| formula | space group | case | method | computed maximum gap around the Fermi energy [eV] | computed ε(lowest unoccupied) − ε(highest occupied) [eV] |
|---|---|---|---|---|---|
| Hf2SnS2Se4 | No. 156 | - | DSH | 1.301 | 1.301 |
| AgCdGaTe3 | No. 8 | Au_Ag, 1 in 6 | HSE06 hybrid DFT | 0.598 | 0.598 |
| Mg4Zn3O7 | Imm2 | - | HSE06 hybrid DFT | 4.137 | 4.137 |
| Ga4Al3Sb7 | No. 1 | Zn_Al (site 1 of 2), 1 in 6 | optB88-vdW | 0.422 | 0.000 |